Calculated properties

DFT (r2SCAN) run on NiIr2Ge4 (C2/m) finished: D(EF) with spin-orbit interaction = 0.31 per eV per atom
r2SCAN+rVV10 run on tetragonal Rb2Cs2OI2 (I4/mmm) finished: average Cs Bader charge = 0.77 e, average Rb Bader charge = 0.79 e, average O Bader charge = -1.49 e, average I Bader charge = -0.81 e
DFT (r2SCAN) run on tetragonal Cu2Mg4Ca (P4_2/mnm) finished: ε1 at 633 nm = -21, ε″(633 nm) = 13
DFT (r2SCAN) run on tetragonal NbTaS (P4/nmm) finished: interband contribution to ε2 at 3 eV = 13, interband contribution to ε2 at 5 eV = 10
r2SCAN+rVV10 run on orthorhombic Bi2ZnCaNa2 (Pmc2_1) finished: interband contribution to ε2 at 0.5 eV = 2.6, interband contribution to ε2 at 0.75 eV = 2.7, interband contribution to ε2 at 1 eV = 2.9, interband contribution to ε2 at 1.25 eV = 3.6, interband contribution to ε2 at 1.5 eV = 4.7, interband contribution to ε2 at 2 eV = 12
DFT (r2SCAN) run on hexagonal Al2Ni3Ba (P6/mmm) finished: lightness (L*) = 76, colour parameter a* = 6, colour coordinate b* = 12, chroma C* = 14
DFT (r2SCAN) run on tetragonal In2VTi (P4/mmm) finished: reflectance at 450 nm = 46 %, reflectance at 550 nm = 51 %, reflectance at 633 nm = 51 %, reflectance at 650 nm = 51 %
r2SCAN+U run on monoclinic MoScO2 (C2/c) finished: n(Sc 3d) per atom summed over filled states = 1.2, DOS-weighted average of E − E_VBM over occupied Sc 3d states = -4.43 eV, n(Mo 4d) per atom summed over filled states = 4.7, DOS-weighted average of E − E_VBM over occupied Mo 4d states = -2.17 eV, n(O 2p) per atom summed over filled states = 5.0, DOS-weighted average of E − E_VBM over occupied O 2p states = -4.06 eV